1. gas-phase reaction Fe(chd)(CO)3 → Fe(chd)(CO)2 + CO, chd: 1,3-cyclohexadiene: ωB97M-V//PBE0-D3(BJ) (remark: this method missed its lab check; a ground state's spin is unsure) bond dissociation enthalpy, ΔH_298 172.1 kJ/mol, ΔGr at 298 K and 1 bar 123 kJ/mol, ΔGr at 500 K and 1 bar 88 kJ/mol, ΔGr at 700 K and 1 bar 54 kJ/mol
2. fluorine-on-oxygen substitutional defect in InGaZnO4 (amorphous, low density, 5.24 g/cm³), at an O site originally bonded to Ga at 1.83 Å, Zn at 1.98 Å, In at 2.05 Å, Fermi level at the conduction band minimum, against ½F2 and ½O2: HSE06 (remark: a learned potential made the glass; not checked against measurements; one site in one model) charged-state formation energy (q = +1) -0.73 eV
3. otherwise Cl-terminated Si(001)-(2×1), reaction SiF4(g) → SiF3* + F* (dissociative adsorption) at the two atoms of one dimer (bare Si and bare Si), 2.36 nm² cell: RPBE//r2SCAN+rVV10 (remark: r2SCAN+rVV10 missed its lab check on barriers) activation energy Ea measured from the adsorbed state 0.69 eV, TS energy relative to isolated reactants 0.81 eV, activation barrier for the reverse reaction 1.82 eV, effective activation barrier E_eff (maximum height of any state above any preceding state) 0.81 eV
4. dissociation of gaseous Al(OSiH3) into Al and SiH3O: B2GP-PLYP-D3(BJ)//ωB97X-D3(BJ) (remark: not checked against measurements) 0 K bond dissociation energy 5.99 eV